{"compound": "KLiMnCl6", "space_group": "P312", "system": "neutral O interstitial, 27-atom cell", "method": "DSH", "calculated energy gap between occupied and unoccupied states [eV]": 0.000, "net spin magnetisation per cell [μ_B]": 11, "largest on-site spin moment [μ_B]": 3.722}
{"compound": "Mn3Si", "space_group": "Fm-3m", "system": "Li substituting for Si, 1 in 8", "method": "r2SCAN+rVV10", "remark": "doubtful: the cells may be in different spin or electronic states, so their differences needn't come from the stated change", "energy of substitution [eV]": 5.56}
{"compound": "tetragonal ordered In₀.₅Al₀.₅As₀.₂₅Sb₀.₇₅", "space_group": "P-4m2", "system": "neutral antimony antisite on the indium site (Sb(In)), supercell size: 32 atoms", "method": "HSE06", "calculated energy gap between occupied and unoccupied states [eV]": 0.000}
{"compound": "monoclinic W₂MoS₄Te₂", "space_group": "Cm", "method": "HSE06+D3", "lattice parameter along the a axis [angstrom]": 16.82, "lattice parameter b [angstrom]": 3.256, "cell length c [angstrom]": 6.853, "D_calc [g cm⁻³]": 7.770, "average nearest-neighbour interatomic distance [angstrom]": 2.455, "conventional-cell β [degrees]": 105.4}
{"compound": "trigonal In₃Ga₃P₂As₄", "space_group": "P3m1", "system": "neutral phosphorus antisite on the gallium site (P(Ga)) (site 3 of 3), pure-element reservoirs, 48-atom supercell", "method": "HSE06", "remark": "doubtful: it includes the strain energy of another functional's geometry", "formation enthalpy [eV]": 2.66}
{"compound": "MgMn5Se6", "space_group": "P-62m", "method": "r2SCAN", "net spin moment [μB per atom]": 2.08}
{"compound": "monoclinic MoRu₆", "space_group": "C2/m", "system": "(100) surface plane, film 8.4 angstroms in thickness", "method": "r2SCAN", "calculated energy gap [eV]": 0.00}
{"compound": "monoclinic Ca₃Ni₆Cu₂Al", "space_group": "C2/m", "system": "neutral copper vacancy (V(Cu)), supercell size: 36 atoms", "method": "BEEF-vdW", "density of electronic states g(E) within roughly 0.4 eV on either side of the Fermi level [states/eV per atom]": 0.642}
{"compound": "tetragonal Ta₂Se", "space_group": "P4/nmm", "system": "antimony at the tantalum position (Sb(Ta)) (13-fold site), dopant: Sb, 25%", "method": "LDA", "remark": "doubtful: the average over energy may be far from the value at the Fermi level itself, and can even change the other way", "density of electronic states g(E) within roughly 0.4 eV on either side of the Fermi level [states/eV per atom]": 0.545}
{"compound": "Sb₃AsS₆", "system": "neutral sulfur vacancy (V(S)) (site 5 of 6) in a sheet, supercell size: 40 atoms", "method": "MS-B86bl", "remark": "doubtful", "EA [eV]": 4.24}
{"compound": "trigonal InSiTe₃", "space_group": "P-31m", "system": "bismuth at the silicon position (Bi(Si)), dopant: Bi, 16.7%", "method": "HSE06+D3(BJ)", "remark": "doubtful", "net spin magnetisation per cell [μ_B]": 0.500, "largest on-site spin moment [μ_B]": 0.091}
{"compound": "wurtz-stannite Cu₂CdSiS₄", "system": "gallium at the cadmium position (Ga(Cd)), on 1 of 4 sublattice sites", "method": "DSH", "calculated maximum gap around the Fermi energy [eV]": 1.232, "calculated energy gap between occupied and unoccupied states [eV]": 0.736, "net spin magnetisation per cell [μ_B]": 1, "largest on-site spin moment [μ_B]": 0.263, "expt.": "undoped Cu2CdSiS4 (wurtz-stannite, Pmn21): band gap 2.45 eV (300 K, indirect)"}